Calculated properties

α-NaAlO2, (0001) in-plane biaxial strain of -1.2%
functional: PBE+D3
volume: 9.3 Å³/atom

ScCo3C [Pm-3m]
functional: PBEsol
volume: 10.6 Å³/atom